Computed values

Within rev-vdW-DF2, an ordered monolayer of the phosphonic acid C12H27O3P (R-PO(OH)2 → RPO3H* + ½ H2, R = dodecyl) on pristine Ti(0001) (4.49 × 10¹⁴ molecules/cm², 1 per cell) (remark: not checked against measurements; r2SCAN+rVV10's magnetism here may be an artefact) is found to have a work function of the uncoated surface of 4.60 eV.

Within HISS + transition-state theory with a kT/h prefactor, an N vacancy near the interface of SiO2 on the polar faces of Al0.25Ga0.75N (3.9 Å into the Al0.25Ga0.75N from interface 1, the metal face, (0001), of Al0.25Ga0.75N against SiO2, total charge +2, reaction: H in the N vacancy → the vacancy + H on a nearby anion) (remark: one path at one site in one model; the products have a lower arrangement; not checked against measurements) is found to have a log10 of the zero-point-corrected reverse rate per second (at 125 °C) of 0.8 and a log10 of the zero-point-corrected reverse rate per second (at 400 °C) of 6.0.

Within PBE0-D3(BJ)//ωB97X-D3(BJ), the pre-reaction complex of the gas-phase ligand exchange ScH2Br + AlH3 → ScH3 + AlH2Br (singlet state) (remark: not checked against measurements) is found to have an enthalpy at 298 K relative to the separated reactants of -192.4 kJ/mol.

Within r²SCAN, ZnO (P63mc) with Mo on 6.25% of the Zn sites (2.6×10²¹ cm⁻³) (periodic array of neutral dopants, at the undoped r2SCAN lattice, site symmetry m, no spin-orbit coupling) (remark: not checked against measurements; another form is close in energy, and other methods may prefer it) is found to have a band velocity relative to the undoped band's (corrected for the array's band folding, at the Fermi surface) of 0.83, a spectral weight kept by the unfolded band (at the Fermi surface) of 80 %, a share of the band on Mo (at the Fermi surface) of 14 % and a share of the band on the replaced atom before doping (at the Fermi surface) of 2.6 %.